{"formula": "Na2Cd3P4O14", "sg": "P-1", "xc": "DFT (r2SCAN)", "NN P–O separation [Å]": 1.50, "NN Cd–O separation [Å]": 2.27, "NN Na–O separation [Å]": 2.30}
{"formula": "Mg2Pt3Zn4", "sg": "C2/m", "xc": "DFT (r2SCAN)", "Zn–Zn nearest-neighbor distance [Å]": 2.59, "NN Pt–Zn separation [Å]": 2.63, "NN Mg–Pt separation [Å]": 2.65}
{"formula": "Cu2GdCeO2Te2", "sg": "P4mm", "xc": "DFT (r2SCAN)", "NN Gd–O separation [Å]": 2.31, "NN Ce–O separation [Å]": 2.37, "NN Cu–Te separation [Å]": 2.64}
{"formula": "Ga5InSrBa4", "sg": "P-6m2", "xc": "DFT (r2SCAN)", "Ga–Ga nearest-neighbor distance [Å]": 2.62, "NN Ba–Ga separation [Å]": 3.52, "NN Sr–In separation [Å]": 3.52}